Calculated properties

Within CCSD(T)//ωB97X-D3(BJ), the gas-phase reaction e + TaF2(OH) → TaF(OH) + F⁺ + 2e (remark: not checked against measurements; a ground state's spin is unsure) is found to have a thermochemical reaction threshold ΔE(0 K) of 23.98 eV.
the electron-impact fragmentation of CF2Br gas into the cation CFBr⁺ and the atomic anion F⁻ was studied in B2GP-PLYP-D3(BJ)//ωB97X-D3(BJ) (remark: not checked against measurements), where its thermochemical reaction threshold ΔE(0 K) equals 10.40 eV.
the SiHFI + I⁻ channel of DEA to gaseous SiHFI2 was studied in B2GP-PLYP-D3(BJ)//ωB97X-D3(BJ) (remark: not checked against measurements), where its thermochemical reaction threshold ΔE(0 K) equals 0.22 eV.
the gas-phase ion-pair formation e⁻ + PO(OMe) → PO⁻ + OCH3⁺ (rearranged) + e⁻ was studied in ωB97M-V//ωB97X-D3(BJ) (remark: not checked against measurements), where its thermochemical reaction threshold ΔE(0 K) equals 10.45 eV.
Within r²SCAN-D4//ωB97X-D3(BJ), the gas-phase ion-pair formation e⁻ + LaCl3(NCMe) → LaCl2(NCMe)⁺ + Cl⁻ + e⁻ (NCMe: acetonitrile) (remark: not checked against measurements) is found to have a thermochemical reaction threshold ΔE(0 K) of 6.80 eV.
the gas-phase dissociative electron attachment e⁻ + BMe2(NH2) → BMe2⁻ + NH2 was studied in B2GP-PLYP-D3(BJ)//ωB97X-D3(BJ) (remark: not checked against measurements), where its thermochemical reaction threshold ΔE(0 K) equals 5.80 eV.
Within r²SCAN-D4//ωB97X-D3(BJ), the gas-phase dissociative electron attachment e⁻ + ZrCl3(StBu) → ZrCl2(StBu)⁻ (rearranged) + Cl (remark: not checked against measurements; a ground state's spin is unsure) is found to have a thermochemical reaction threshold ΔE(0 K) of 3.61 eV.
Within PBE0-D3(BJ)//ωB97X-D3(BJ), the gas-phase dissociative ionization e⁻ + Zn(OH)(iPr-amd) → Zn(iPr-amd) + OH⁺ + 2 e⁻ (iPr-amd: N,N'-diisopropylacetamidinato) (remark: not checked against measurements) is found to have a thermochemical reaction threshold ΔE(0 K) of 17.10 eV.
the gas-phase dissociative electron attachment e⁻ + Hhfac → CF3C(OH)CHCO + CF3⁻ (parent molecule: hexafluoroacetylacetone (enol)) was studied in ωB97M-V//ωB97X-D3(BJ) (remark: not checked against measurements), where its thermochemical reaction threshold ΔE(0 K) equals 1.97 eV.
the gas-phase electron-impact dissociative ionization e + GaH(OH2) → Ga(OH2)⁺ + H + 2e was studied in PBE0-D3(BJ)//ωB97X-D3(BJ) (remark: not checked against measurements), where its thermochemical reaction threshold ΔE(0 K) equals 7.91 eV.
gas-phase negative ion formation via e⁻ + HfFCl3 → HfFCl2⁻ + Cl was studied in r²SCAN-D4//ωB97X-D3(BJ) (remark: not checked against measurements), where its thermochemical reaction threshold ΔE(0 K) equals 4.17 eV.
the electron-impact fragmentation of AgCl(N2) gas into the cation Ag(N2)⁺ and the atomic anion Cl⁻ was studied in B2GP-PLYP-D3(BJ)//ωB97X-D3(BJ) (remark: not checked against measurements), where its thermochemical reaction threshold ΔE(0 K) equals 7.06 eV.
the dipolar dissociation (DD) channel e + MoH2Cl3 → Cl⁻ + [MoH2Cl2]⁺ + e (gas phase, rearranged cation) was studied in CCSD(T)//ωB97X-D3(BJ) (remark: not checked against measurements; a ground state's spin is unsure), where its thermochemical reaction threshold ΔE(0 K) equals 8.53 eV.
the gas-phase dissociative electron attachment e⁻ + Mo(NtBu)Me → Mo(NtBu) + CH3⁻ was studied in ωB97M-V//ωB97X-D3(BJ) (remark: not checked against measurements; a ground state's spin is unsure), where its thermochemical reaction threshold ΔE(0 K) equals 2.80 eV.
Within r²SCAN-D4//ωB97X-D3(BJ), the gas-phase dissociative ionization e⁻ + GeMe3(SiH3) → GeMe2(SiH3)⁺ + CH3 + 2 e⁻ (remark: not checked against measurements) is found to have a thermochemical reaction threshold ΔE(0 K) of 9.62 eV.
the gas-phase dissociative ionization e⁻ + BCl3(thf) → BCl3⁺ + THF + 2 e⁻ (thf: tetrahydrofuran) was studied in ωB97M-V//ωB97X-D3(BJ) (remark: not checked against measurements), where its thermochemical reaction threshold ΔE(0 K) equals 12.19 eV.